Computed values

With GW (G0W0 from PBE), we obtain for SnGeO4 (space group Cmmm) (+1.5% uniaxial strain along [010]) a calculated smallest direct gap of 1.898 eV. Calculations on rhombohedral Al3 O6 Sc1 (space group R3) with HSE03 yield a calculated smallest direct gap of 6.902 eV.